Simulation summary

Calculations on Al₄AsP₂Sb(010) surface [Cm] (d_slab = 4.1 Å) with GGA-PBEsol (remark: doubtful: it includes the strain energy of another functional's geometry) yield an E_surf of 0.63 J m⁻². Calculations on M'-O₄TaY(010) surface (d_slab = 5.4 Å) with LDA (remark: doubtful: it includes the strain energy of another functional's geometry) yield an E_surf of 0.96 J m⁻². Calculations on Ge₂O₆Ti(001) surface [C2] (d_slab = 17.3 Å) with MACE-MPA-0 (machine-learned potential) yield an E_surf of 0.43 J m⁻². Calculations on the (110) surface of RbNaHI [P4mm] (6.1 Å film) with AM05 yield an E_surf of 0.09 J m⁻². With GGA-PBEsol, we obtain for zinc-blende SZn(110) surface [F-43m] (d_slab = 3.8 Å) an E_surf of 0.43 J m⁻². With r²SCAN, we obtain for the (001) surface of rock-salt SrS [Fm-3m] (17.9 Å film) (remark: doubtful: it includes the strain energy of another functional's geometry) an E_surf of 0.45 J m⁻². Calculations on L12 FePd₃(111) surface (d_slab = 6.6 Å) with r²SCAN (remark: doubtful: it includes the strain energy of another functional's geometry) yield an E_surf of 1.61 J m⁻². With rigid-ion Morse (force field), we obtain for ordered Sn₀.₅Ge₀.₅O₂(100) surface [Cmmm] (d_slab = 9.8 Å) an E_surf of 2.15 J m⁻². With r²SCAN, we obtain for Cd₂Pb₃Se₅(010) surface [C2/m] (d_slab = 9.0 Å) an E_surf of 0.27 J m⁻². With optB86b-vdW, we obtain for the (100) surface of WHfO4 [Pmmm] (7.6 Å film) (remark: doubtful: it includes the strain energy of another functional's geometry) an E_surf of 1.80 J m⁻². Calculations on GeO₄V(010) surface [Cmmm] (d_slab = 6.4 Å) with GGA-PBE yield an E_surf of 0.26 J m⁻². With r²SCAN, we obtain for CrNaSe₂(11-20) surface [R-3m] (d_slab = 7.6 Å) (remark: doubtful: it includes the strain energy of another functional's geometry) an E_surf of 0.74 J m⁻². Calculations on AgAlLi₂N₂(100) surface [Pmn2₁] (d_slab = 8.0 Å) with GGA-PBE (remark: doubtful: the cells may differ in a second way, such as a distortion that only some of them made, so their differences needn't come from the stated change) yield an E_surf of 0.64 J m⁻². Calculations on Al₂As₃Ga₂P(11-20) surface [R3m] (d_slab = 3.9 Å) with MACE-MPA-0 (machine-learned potential) yield an E_surf of 0.60 J m⁻². With PW91, we obtain for ordered Cd₀.₅Zn₀.₅Te(11-20) surface [R3m] (d_slab = 6.8 Å) (remark: doubtful: it includes the strain energy of another functional's geometry) an E_surf of 0.22 J m⁻². Calculations on the (11-20) surface of Ag5In3 [P-3m1] (7.8 Å film) with GGA-PBE yield an E_surf of 0.47 J m⁻². Calculations on the (110) surface of Au5Ag [C2/m] (8.2 Å film) with MACE-MPA-0 (machine-learned potential) yield an E_surf of 0.92 J m⁻². With MEAM (force field), we obtain for fcc Ni(001) surface (d_slab = 10.6 Å) an E_surf of 1.94 J m⁻². As measured, Ni (Fm-3m) has a mean surface energy of 2.28 J/m² (solid-vapor surface). With r²SCAN, we obtain for the (110) surface of fluorite-type LuH2 [Fm-3m] (5.3 Å film) (remark: doubtful: it includes the strain energy of another functional's geometry) an E_surf of 1.36 J m⁻². With PET-OMat-S (machine-learned potential), we obtain for N₂TaW(100) surface [Imm2] (d_slab = 7.3 Å) an E_surf of 2.18 J m⁻². With SevenNet-0 (machine-learned potential), we obtain for monoclinic OTi(100) surface (d_slab = 12.3 Å) an E_surf of 1.16 J m⁻². With GGA-PBE, we obtain for the (100) surface of RuGeS [Pmn21] (7.4 Å film) an E_surf of 1.29 J m⁻². With GGA-PBE, we obtain for zinc-blende CdTe(110) surface [F-43m] (d_slab = 6.9 Å) (remark: doubtful: it includes the strain energy of another functional's geometry) an E_surf of 0.29 J m⁻². Calculations on epsilon-Ag₃Sn(100) surface [Pmmn] (d_slab = 7.2 Å) with PET-MAD-S 1.6 (machine-learned potential) yield an E_surf of 0.72 J m⁻².